Simulation summary

compound	system	method	remark	nearest Cu neighbour distance from the Ar solute [Å]	Q_Bader(Ar solute) [e]	site volume of the Ar solute from Voronoi tessellation [Å3]
Ar at the coincidence interface of Cu(111) with Ta-terminated trigonal Ta2N(0001)	most stable site, one solute atom per 0.72 nm², matched at 13:9 surface cells, rotated by 13.9°, Ta2N strained by -1.2% and -1.2%	DFT (r2SCAN)	an idealized interface, with no sites tried inside the Ta2N	2.46	-0.14	13.9